Calculated properties

When CsCl-type RuSi(110) with one adsorbed C atom per cell (96 Å² surface cell) is calculated with PBEsol + Boltzmann transport (remark: the same calculation in r2SCAN missed its lab check on pure metals; a wider cell would probably scatter more), the diffuseness 1 - p of electron scattering (share of drift momentum lost, 0 if specular) is 0.321, the added resistivity times thickness per surface of a thick film (averaged over current directions) is 9.98 μΩ cm nm, the added resistivity times thickness per surface of a thick film (current along [001]) is 8.05 μΩ cm nm, the added resistivity times thickness per surface of a thick film (current along [1-10]) is 11.90 μΩ cm nm, the diffuse-scattering cross-section per defect is 6.2 Å² and the rise in resistivity times thickness over the clean surface's, scaled to one defect per nm² is 1.94 μΩ cm nm.
When fcc Ir(111) with a single N adatom per supercell (102 Å² surface cell) is calculated with r2SCAN + Boltzmann transport (remark: this method missed its lab check), the diffuseness 1 - p of electron scattering (share of drift momentum lost, 0 if specular) is 0.702, the added resistivity times thickness per surface of a thick film is 4.12 μΩ cm nm, the diffuse-scattering cross-section per defect is 20.1 Å² and the rise in resistivity times thickness over the clean surface's, scaled to one defect per nm² is 1.18 μΩ cm nm.
When fcc-Cu(110) with post-deposition-annealed Cl, 3.7 atoms/nm² placed at random (mean of 2 samples, 108 Å² surface cell) is calculated with r2SCAN + Boltzmann transport (remark: this method missed its lab check), the diffuseness 1 - p of electron scattering (share of drift momentum lost, 0 if specular) is 0.345, the added resistivity times thickness per surface of a thick film (averaged over current directions) is 4.54 μΩ cm nm, the added resistivity times thickness per surface of a thick film (current along [1-10]) is 4.51 μΩ cm nm and the added resistivity times thickness per surface of a thick film (current along [001]) is 4.57 μΩ cm nm.
We ran r2SCAN + Boltzmann transport on fcc-Al(111) with post-deposition-annealed Cl, 3.6 atoms/nm² placed at random (mean of 2 samples, 111 Å² surface cell) (remark: this method missed its lab check) and found that its diffuseness 1 - p of electron scattering (share of drift momentum lost, 0 if specular) is 0.630 and its added resistivity times thickness per surface of a thick film is 5.97 μΩ cm nm.